Simulation summary

1. SrGeN2 (I-42d, No. 122): r²SCAN ⟨q_Bader⟩(Sr) 1.50 e, ⟨q_Bader⟩(Ge) 1.98 e, ⟨q_Bader⟩(N) -1.74 e
2. Y8AuIn3 (P6_3mc, No. 186): r²SCAN ⟨q_Bader⟩(Y) 1.31 e, ⟨q_Bader⟩(Au) -3.09 e, ⟨q_Bader⟩(In) -2.47 e
3. Rb2NpSi3O9 (P6_3/m, No. 176): r2SCAN+U ⟨q_Bader⟩(Rb) 0.89 e, ⟨q_Bader⟩(Np) 2.69 e, ⟨q_Bader⟩(Si) 3.32 e, ⟨q_Bader⟩(O) -1.60 e
4. Zr2Ni4GaSb (P-3m1, No. 164): r²SCAN ⟨q_Bader⟩(Zr) 1.65 e, ⟨q_Bader⟩(Ni) -0.74 e, ⟨q_Bader⟩(Ga) 0.00 e, ⟨q_Bader⟩(Sb) -0.31 e